Calculated properties

FeNiB2 (space group Amm2), -1% uniaxial strain along [010] by r²SCAN → theoretical E_g 0.00 eV